First-principles data

| Compound | Case | Theory | Remark | Result |
|---|---|---|---|---|
| gas-phase reaction TaEtF4 → TaF4 + Et | - | ωB97M(2)//PBE0-D3(BJ) | - | bond dissociation enthalpy at 298 K 280.4 kJ mol⁻¹ |
| gas-phase reaction AlH2Me → AlH2 + Me | - | ωB97M-V//PBE0-D3(BJ) | not checked against measurements | bond dissociation enthalpy at 298 K 354.3 kJ mol⁻¹; G(products) − G(reactants) at 298 K and 1 bar 311 kJ mol⁻¹; G(products) − G(reactants) at 500 K and 1 bar 280 kJ mol⁻¹; G(products) − G(reactants) at 700 K and 1 bar 249 kJ mol⁻¹ |
| gas-phase reaction TiCp2Br2 → TiCp2Br + Br | - | CCSD(T)//PBE0-D3(BJ) | - | bond dissociation enthalpy at 298 K 262.9 kJ mol⁻¹ |
| gas-phase reaction NHBr2 → NHBr + Br | - | CCSD(T)//PBE0-D3(BJ) | not checked against measurements | bond dissociation enthalpy at 298 K 161.0 kJ mol⁻¹ |
| the gas-phase reaction Ru(tBu-amd)2(CO)2 → Ru(tBu-amd)(CO)2 + tBu-amd | tBu-amd: N,N'-di-tert-butylacetamidinato | ωB97M(2)//PBE0-D3(BJ) | not checked against measurements | bond dissociation enthalpy at 298 K 349.8 kJ mol⁻¹ |
| gas-phase reaction GaBr3(PMe3) → GaBr3 + PMe3 | - | ωB97M-V//PBE0-D3(BJ) | this method missed its lab check | bond dissociation enthalpy at 298 K 141.3 kJ mol⁻¹; G(products) − G(reactants) at 298 K and 1 bar 93 kJ mol⁻¹; G(products) − G(reactants) at 500 K and 1 bar 58 kJ mol⁻¹; G(products) − G(reactants) at 700 K and 1 bar 22 kJ mol⁻¹ |
| the gas-phase reaction VCl3(NHtBu) → VCl3 + NHtBu | - | ωB97M-V//PBE0-D3(BJ) | not checked against measurements; unsure, as CCSD(T) disagrees | bond dissociation enthalpy at 298 K 265.1 kJ mol⁻¹; G(products) − G(reactants) at 298 K and 1 bar 209 kJ mol⁻¹; G(products) − G(reactants) at 500 K and 1 bar 169 kJ mol⁻¹; G(products) − G(reactants) at 700 K and 1 bar 130 kJ mol⁻¹ |
| gas-phase reaction AlCl2(OSiH3) → AlCl2 + OSiH3 | - | r2SCAN-D4//PBE0-D3(BJ) | not checked against measurements | bond dissociation enthalpy at 298 K 523.1 kJ mol⁻¹ |
| gas-phase reaction Sc(hfac)3 → Sc(hfac)2 + hfac | hfac: hexafluoroacetylacetonato | PBE0-D3(BJ) | not checked against measurements; the functionals disagree widely | bond dissociation enthalpy at 298 K 423.2 kJ mol⁻¹; reaction entropy at a temperature of 298 K and a pressure of 1 bar 218 J/(mol K) |
| gas-phase reaction SnH2Et2 → SnH2Et + Et | - | r2SCAN-D4//PBE0-D3(BJ) | - | bond dissociation enthalpy at 298 K 240.5 kJ mol⁻¹ |
| gas-phase reaction GeCpMe3 → GeCpMe2 + Me | - | CCSD(T)//PBE0-D3(BJ) | - | bond dissociation enthalpy at 298 K 336.0 kJ mol⁻¹ |
| gas-phase reaction TiCl3(OSiH3) → TiCl2(OSiH3) + Cl | - | ωB97M(2)//PBE0-D3(BJ) | - | bond dissociation enthalpy at 298 K 388.0 kJ mol⁻¹ |
| gas-phase reaction SbMeCl2 → SbCl2 + Me | - | PBE0-D3(BJ) | - | bond dissociation enthalpy at 298 K 243.3 kJ mol⁻¹; reaction entropy at a temperature of 298 K and a pressure of 1 bar 152 J/(mol K) |
| gas-phase reaction SeHMe → SeMe + H | - | r2SCAN-D4//PBE0-D3(BJ) | - | bond dissociation enthalpy at 298 K 308.7 kJ mol⁻¹ |
| gas-phase reaction ZrMe(NMe2)3 → ZrMe(NMe2)2 + NMe2 | - | r2SCAN-D4//PBE0-D3(BJ) | not checked against measurements | bond dissociation enthalpy at 298 K 350.9 kJ mol⁻¹ |
| gas-phase reaction InH2(NEt2) → InH(NEt2) + H | - | PBE0-D3(BJ) | not checked against measurements | bond dissociation enthalpy at 298 K 287.1 kJ mol⁻¹; reaction entropy at a temperature of 298 K and a pressure of 1 bar 118 J/(mol K) |
| gas-phase reaction AlCl2(OSiH3) → AlCl(OSiH3) + Cl | - | CCSD(T)//PBE0-D3(BJ) | not checked against measurements | bond dissociation enthalpy at 298 K 485.4 kJ mol⁻¹ |
| gas-phase reaction ZnHF → ZnH + F | - | PBE0-D3(BJ) | - | bond dissociation enthalpy at 298 K 518.4 kJ mol⁻¹; reaction entropy at a temperature of 298 K and a pressure of 1 bar 130 J/(mol K) |
| gas-phase reaction AlMe2(OSiH3) → AlMe(OSiH3) + Me | - | ωB97M(2)//PBE0-D3(BJ) | not checked against measurements | bond dissociation enthalpy at 298 K 351.3 kJ mol⁻¹ |
| gas-phase reaction GaMe2(NEtMe) → GaMe(NEtMe) + Me | - | PBE0-D3(BJ) | not checked against measurements | bond dissociation enthalpy at 298 K 311.3 kJ mol⁻¹; reaction entropy at a temperature of 298 K and a pressure of 1 bar 148 J/(mol K) |
| the gas-phase reaction B(tBu)Cl2 → BCl2 + tBu | - | r2SCAN-D4//PBE0-D3(BJ) | not checked against measurements | bond dissociation enthalpy at 298 K 358.6 kJ mol⁻¹ |
| the gas-phase reaction AlFCl2 → AlCl2 + F | - | CCSD(T)//PBE0-D3(BJ) | not checked against measurements | bond dissociation enthalpy at 298 K 644.3 kJ mol⁻¹ |
| gas-phase reaction Sb(OH)2 → Sb(OH) + OH | - | CCSD(T)//PBE0-D3(BJ) | not checked against measurements | bond dissociation enthalpy at 298 K 327.8 kJ mol⁻¹ |
| the gas-phase reaction AuMe(NCMe) → AuMe + MeCN | NCMe: acetonitrile | CCSD(T)//PBE0-D3(BJ) | - | bond dissociation enthalpy at 298 K 101.1 kJ mol⁻¹ |
| the gas-phase reaction NBr → N + Br | - | ωB97M(2)//PBE0-D3(BJ) | not checked against measurements | bond dissociation enthalpy at 298 K 199.3 kJ mol⁻¹ |
| gas-phase reaction WF(OH)5 → W(OH)5 + F | - | CCSD(T)//PBE0-D3(BJ) | - | bond dissociation enthalpy at 298 K 432.2 kJ mol⁻¹ |
| gas-phase reaction YCl2(OiPr) → YCl2 + OiPr | - | PBE0-D3(BJ) | not checked against measurements | bond dissociation enthalpy at 298 K 478.2 kJ mol⁻¹; reaction entropy at a temperature of 298 K and a pressure of 1 bar 158 J/(mol K) |
| gas-phase reaction Zn(iPrCp)2 → Zn(iPrCp) + iPrCp | - | CCSD(T)//PBE0-D3(BJ) | not checked against measurements | bond dissociation enthalpy at 298 K 266.1 kJ mol⁻¹ |
| gas-phase reaction ReCp(CO)2(PF3) → ReCp(CO)(PF3) + CO | - | PBE0-D3(BJ) | not checked against measurements | bond dissociation enthalpy at 298 K 310.3 kJ mol⁻¹; reaction entropy at a temperature of 298 K and a pressure of 1 bar 153 J/(mol K) |
| gas-phase reaction GeCl4(NCMe) → GeCl4 + MeCN | NCMe: acetonitrile | r2SCAN-D4//PBE0-D3(BJ) | not checked against measurements; a ligand is only loosely held | bond dissociation enthalpy at 298 K 7.1 kJ mol⁻¹ |
| gas-phase reaction MoEtCl5 → MoCl5 + Et | - | r2SCAN-D4//PBE0-D3(BJ) | - | bond dissociation enthalpy at 298 K 47.2 kJ mol⁻¹ |
| gas-phase reaction InF3(C2H4) → InF3 + C2H4 | - | ωB97M(2)//PBE0-D3(BJ) | this method missed its lab check | bond dissociation enthalpy at 298 K 72.7 kJ mol⁻¹ |